{"compound": "amorphous ternary oxide containing indium and gallium in a mole ratio of 3 to 1", "system": "O atom (bonded to 2 In and 1 Ga; 3.18 Å from the defect) at interstitial H (charge +1; as a hydroxyl; nearest metals In at 2.4 Å, In at 2.6 Å, Ga at 2.8 Å, In at 2.8 Å and In at 3.0 Å)", "method": "LAK on r2SCAN geometries", "remark": "such values missed their lab check; a learned potential made the glass; includes a lasting rearrangement of the glass", "quadrupole coupling C_Q of ¹⁷O [MHz]": 3.85}
{"compound": "amorphous In-Ga-Zn oxide (In:Ga:Zn = 3:2:1)", "system": "O atom (bonded to 3 In and 1 Ga; 3.80 Å from the defect) at an O vacancy (charge 0; the missing O was bonded to 3 In; nearest metals In at 1.9 Å, In at 1.9 Å, In at 2.5 Å, In at 3.0 Å and Ga at 3.4 Å)", "method": "LAK on r2SCAN geometries", "remark": "such values missed their lab check; a learned potential made the glass", "quadrupole coupling C_Q of ¹⁷O [MHz]": -1.77}
{"compound": "amorphous Ga-Zn oxide (Ga:Zn = 5:1)", "system": "O atom (bonded to 3 Ga and 1 Zn; to 2 Ga and 1 Zn without the defect; 2.32 Å from the defect) at an O vacancy holding one H (charge -1; as H on metal; the missing O was bonded to 3 Ga; nearest metals Ga at 1.8 Å, Ga at 1.8 Å, Ga at 2.5 Å, Ga at 3.4 Å and Ga at 3.7 Å)", "method": "LAK on r2SCAN geometries", "remark": "such values missed their lab check; a learned potential made the glass; metals trap two of the electrons", "quadrupole coupling C_Q of ¹⁷O [MHz]": 1.81}
{"compound": "amorphous-phase Ga2O3", "system": "O atom (bonded to 3 Ga; 2.97 Å from the defect) at an O vacancy holding one H (charge +1; as H on metal; the missing O was bonded to 3 Ga; nearest metals Ga at 1.7 Å, Ga at 1.9 Å, Ga at 2.8 Å, Ga at 2.9 Å and Ga at 3.2 Å)", "method": "r2SCAN meta-GGA", "remark": "such values missed their lab check; a learned potential made the glass", "quadrupole coupling C_Q of ¹⁷O [MHz]": 6.23, "field-gradient asymmetry η": 0.41}
{"compound": "amorphous In-Ga oxide (In:Ga = 2:1)", "system": "O atom (bonded to 3 In at 2.12 to 2.18 Å), defect-free, quenched sample 8", "method": "r2SCAN meta-GGA", "remark": "such values missed their lab check; a learned potential made the glass; the sign means little, as η is near 1", "quadrupole coupling C_Q of ¹⁷O [MHz]": -4.84, "field-gradient asymmetry η": 0.99}
{"compound": "amorphous oxide with a metal composition of In:Ga:Zn = 1:4:1", "system": "O atom (bonded to 2 Ga and 1 Zn; 2.70 Å from the defect) at an O vacancy holding one H (charge -1; as H on metal; the missing O was bonded to 2 Ga and 1 Zn; nearest metals Ga at 1.3 Å, Ga at 1.7 Å, Zn at 2.1 Å, Ga at 3.0 Å and Ga at 3.5 Å)", "method": "r2SCAN meta-GGA", "remark": "such values missed their lab check; a learned potential made the glass; metals trap two of the electrons, and in HSE06 such forms are almost never as stable as charge +1", "quadrupole coupling C_Q of ¹⁷O [MHz]": 3.44, "field-gradient asymmetry η": 0.26}
{"compound": "amorphous ternary oxide containing gallium and zinc in a mole ratio of 1 to 1", "system": "O atom (bonded to 2 Ga and 1 Zn; 3.62 Å from the defect) at an O vacancy (charge 0; the missing O was bonded to 4 Zn; nearest metals Zn at 1.8 Å, Zn at 1.8 Å, Zn at 1.9 Å, Zn at 3.0 Å and Ga at 3.3 Å)", "method": "r2SCAN meta-GGA", "remark": "such values missed their lab check; a learned potential made the glass", "quadrupole coupling C_Q of ¹⁷O [MHz]": 5.72, "field-gradient asymmetry η": 0.25}
{"compound": "amorphous In-Zn oxide (In:Zn = 1:1)", "system": "O atom (of a hydroxyl; neighbours Zn at 2.04 Å (which has 4 O), Zn at 2.11 Å (5 O), Zn at 2.14 Å (4 O); H at 0.974 Å; 0.97 Å from the defect) at interstitial H (charge -1; as a hydroxyl; nearest metals Zn at 2.4 Å, Zn at 2.5 Å, Zn at 2.6 Å, Zn at 2.8 Å and In at 3.3 Å)", "method": "LAK on r2SCAN geometries", "remark": "such values missed their lab check; a learned potential made the glass; it may ionize in a larger cell; metals trap two of the electrons, and in HSE06 such forms are almost never as stable as charge +1", "quadrupole coupling C_Q of ¹⁷O [MHz]": -6.21, "field-gradient asymmetry η": 0.38}
{"compound": "amorphous ternary oxide containing indium and zinc in a mole ratio of 5 to 1", "system": "O atom (of a hydroxyl; neighbours In at 2.14 Å (which has 4 O), In at 2.20 Å (5 O), In at 2.58 Å (6 O); H at 1.002 Å; 1.0 Å from the defect) at an O vacancy holding two H (charge +2; as one H on metal and a hydroxyl; the missing O was bonded to 3 In; nearest metals In at 1.9 Å, In at 2.2 Å, In at 2.7 Å, In at 3.1 Å and In at 3.3 Å)", "method": "r2SCAN meta-GGA", "remark": "such values missed their lab check; a learned potential made the glass", "quadrupole coupling C_Q of ¹⁷O [MHz]": -3.74, "field-gradient asymmetry η": 0.54}
{"compound": "amorphous ternary oxide containing indium and gallium in a mole ratio of 1 to 2", "system": "O atom (bonded to 2 In and 1 Ga at 1.89 to 2.11 Å), no defects, quench #3", "method": "r2SCAN meta-GGA", "remark": "such values missed their lab check; a learned potential made the glass", "quadrupole coupling C_Q of ¹⁷O [MHz]": 3.22, "field-gradient asymmetry η": 0.82}
{"compound": "amorphous In-Ga-Zn oxide (In:Ga:Zn = 4:1:1)", "system": "O atom (bonded to 3 In and 1 Zn; 3.54 Å from the defect) at interstitial H (charge +1; as a hydroxyl; nearest metals In at 2.6 Å, In at 2.7 Å, In at 2.7 Å, In at 3.0 Å and In at 3.1 Å)", "method": "HSE06 on r2SCAN geometries", "remark": "such values missed their lab check; a learned potential made the glass", "quadrupole coupling C_Q of ¹⁷O [MHz]": 2.07}
{"compound": "amorphous ternary oxide containing gallium and zinc in a mole ratio of 1 to 5", "system": "O atom (bonded to 1 Ga and 2 Zn; 2.73 Å from the defect) at an O vacancy (charge 0; the missing O was bonded to 4 Zn; nearest metals Zn at 1.5 Å, Zn at 1.5 Å, Zn at 1.9 Å, Zn at 2.4 Å and Zn at 3.4 Å)", "method": "HSE06 on r2SCAN geometries", "remark": "such values missed their lab check; a learned potential made the glass", "quadrupole coupling C_Q of ¹⁷O [MHz]": 3.77}
{"compound": "amorphous ternary oxide containing indium and zinc in a mole ratio of 1 to 3", "system": "O atom (bonded to 1 In and 3 Zn; 3.61 Å from the defect) at an O vacancy with one H 2.5 Å away (charge -1; as H on metal; the missing O was bonded to 1 In and 3 Zn; the metals nearest to the vacant site are Zn at 1.5 Å, Zn at 1.7 Å, In at 2.1 Å, Zn at 2.1 Å and Zn at 3.1 Å)", "method": "HSE06 on r2SCAN geometries", "remark": "such values missed their lab check; a learned potential made the glass; it may ionize in a larger cell; metals trap two of the electrons, and in HSE06 such forms are almost never as stable as charge +1", "quadrupole coupling C_Q of ¹⁷O [MHz]": 3.25}
{"compound": "amorphous In-Ga-Zn oxide (In:Ga:Zn = 3:1:2)", "system": "O atom (bonded to 1 In and 2 Ga; 3.53 Å from the defect) at interstitial H (charge -1; as a hydroxyl; nearest metals Ga at 2.3 Å, Zn at 2.6 Å, In at 2.7 Å, Ga at 2.8 Å and In at 2.8 Å)", "method": "r2SCAN meta-GGA", "remark": "such values missed their lab check; a learned potential made the glass; it may ionize in a larger cell; metals trap two of the electrons, and in HSE06 such forms are almost never as stable as charge +1", "quadrupole coupling C_Q of ¹⁷O [MHz]": 5.07, "field-gradient asymmetry η": 0.83}
{"compound": "amorphous ternary oxide containing indium and zinc in a mole ratio of 1 to 2", "system": "O atom (bonded to 2 In and 1 Zn; to 3 In and 1 Zn without the defect; 3.14 Å from the defect) at an O vacancy holding one H (charge -1; as H on metal; the missing O was bonded to 3 Zn; nearest metals Zn at 1.7 Å, Zn at 1.7 Å, Zn at 2.8 Å, Zn at 3.1 Å and In at 3.1 Å)", "method": "LAK on r2SCAN geometries", "remark": "such values missed their lab check; a learned potential made the glass; it may ionize in a larger cell; metals trap two of the electrons, and in HSE06 such forms are almost never as stable as charge +1; includes a lasting rearrangement of the glass", "quadrupole coupling C_Q of ¹⁷O [MHz]": 3.94}
{"compound": "amorphous Ga-Zn oxide (Ga:Zn = 1:2)", "system": "O atom (bonded to 2 Ga and 1 Zn; 2.46 Å from the defect) at an O vacancy with one H 3.9 Å away (charge -1; as H on metal; the missing O was bonded to 1 Ga and 3 Zn; the metals nearest to the vacant site are Zn at 1.5 Å, Zn at 1.6 Å, Zn at 1.8 Å, Zn at 2.0 Å and Zn at 3.3 Å)", "method": "LAK on r2SCAN geometries", "remark": "such values missed their lab check; a learned potential made the glass; metals trap two of the electrons, and in HSE06 such forms are almost never as stable as charge +1", "quadrupole coupling C_Q of ¹⁷O [MHz]": -4.30}
{"compound": "amorphous ternary oxide containing indium and gallium in a mole ratio of 1 to 1", "system": "O atom (neighbours Ga at 1.83 Å (which has 3 O), In at 2.06 Å (6 O), In at 2.10 Å (5 O); 2.4 Å from the defect) at an O vacancy holding one H (charge -1; as H on metal; the missing O was bonded to 1 In and 3 Ga; nearest metals In at 1.5 Å, Ga at 1.7 Å, Ga at 2.1 Å, Ga at 2.7 Å and Ga at 3.0 Å)", "method": "HSE06 on r2SCAN geometries", "remark": "such values missed their lab check; a learned potential made the glass; metals trap two of the electrons, and in HSE06 such forms are almost never as stable as charge +1; includes a lasting rearrangement of the glass; the sign means little, as η is near 1", "quadrupole coupling C_Q of ¹⁷O [MHz]": -4.36, "field-gradient asymmetry η": 0.92}
{"compound": "amorphous In-Ga oxide (In:Ga = 1:5)", "system": "O atom (bonded to 3 Ga; 1.76 Å from the defect) at interstitial H (charge -1; as a hydroxyl; nearest metals Ga at 2.3 Å, Ga at 2.5 Å, Ga at 2.6 Å, Ga at 2.7 Å and Ga at 2.7 Å)", "method": "HSE06 on r2SCAN geometries", "remark": "such values missed their lab check; a learned potential made the glass; metals trap two of the electrons, and in HSE06 such forms are almost never as stable as charge +1; includes a lasting rearrangement of the glass", "quadrupole coupling C_Q of ¹⁷O [MHz]": 3.53}
{"compound": "amorphous oxide with a metal composition of In:Ga:Zn = 1:3:2", "system": "O atom (bonded to 1 In and 2 Ga; to 1 In, 2 Ga and 1 Zn without the defect; 3.78 Å from the defect) at an O vacancy with one H 3.9 Å away (charge -1; as H on metal; the missing O was bonded to 2 Ga and 1 Zn; the metals nearest to the vacant site are Zn at 1.2 Å, Ga at 1.8 Å, Ga at 2.2 Å, Zn at 3.1 Å and Zn at 3.6 Å)", "method": "LAK on r2SCAN geometries", "remark": "such values missed their lab check; a learned potential made the glass; metals trap two of the electrons, and in HSE06 such forms are almost never as stable as charge +1; includes a lasting rearrangement of the glass", "quadrupole coupling C_Q of ¹⁷O [MHz]": 3.71}
{"compound": "amorphous oxide with a metal composition of In:Ga:Zn = 2:3:1", "system": "O atom (bonded to 2 In and 2 Ga; 2.57 Å from the defect) at interstitial H (charge -1; as a hydroxyl; nearest metals Ga at 2.3 Å, In at 2.7 Å, In at 2.8 Å, In at 3.1 Å and Ga at 3.2 Å)", "method": "r2SCAN meta-GGA", "remark": "such values missed their lab check; a learned potential made the glass; it may ionize in a larger cell; metals trap two of the electrons, and in HSE06 such forms are almost never as stable as charge +1", "quadrupole coupling C_Q of ¹⁷O [MHz]": -3.56, "field-gradient asymmetry η": 0.43}
{"compound": "amorphous oxide with a metal composition of In:Ga:Zn = 2:1:3", "system": "O atom (bonded to 2 In, 1 Ga and 1 Zn; 3.70 Å from the defect) at an O vacancy (charge 0; the missing O was bonded to 3 In and 1 Zn; nearest metals In at 1.7 Å, Zn at 1.9 Å, In at 2.5 Å, In at 2.6 Å and In at 3.2 Å)", "method": "r2SCAN meta-GGA", "remark": "such values missed their lab check; a learned potential made the glass; includes a lasting rearrangement of the glass", "quadrupole coupling C_Q of ¹⁷O [MHz]": -2.92, "field-gradient asymmetry η": 0.42}
{"compound": "amorphous In-Ga-Zn oxide (In:Ga:Zn = 3:1:1)", "system": "O atom (neighbours In at 2.04 Å (which has 5 O), In at 2.08 Å (5 O), In at 2.11 Å (5 O); 2.85 Å from the defect) at an O vacancy with one H 3.6 Å away (charge -1; as H on metal; the missing O was bonded to 2 In and 1 Zn; the metals nearest to the vacant site are In at 1.6 Å, In at 2.1 Å, In at 2.2 Å, Zn at 2.6 Å and Zn at 3.1 Å)", "method": "HSE06 on r2SCAN geometries", "remark": "such values missed their lab check; a learned potential made the glass; it may ionize in a larger cell; metals trap two of the electrons, and in HSE06 such forms are almost never as stable as charge +1", "quadrupole coupling C_Q of ¹⁷O [MHz]": 5.26, "field-gradient asymmetry η": 0.56}
{"compound": "amorphous ternary oxide containing indium and zinc in a mole ratio of 2 to 1", "system": "O atom (bonded to 4 In at 2.14 to 2.27 Å), no defects, quench #5", "method": "HSE06 on r2SCAN geometries", "remark": "such values missed their lab check; a learned potential made the glass", "quadrupole coupling C_Q of ¹⁷O [MHz]": 1.74}
{"compound": "amorphous oxide with a metal composition of In:Ga:Zn = 5:1:6", "system": "O atom (bonded to 1 In, 1 Ga and 2 Zn at 1.90 to 2.18 Å), no defects, quench #5", "method": "HSE06 on r2SCAN geometries", "remark": "such values missed their lab check; a learned potential made the glass", "quadrupole coupling C_Q of ¹⁷O [MHz]": 2.87}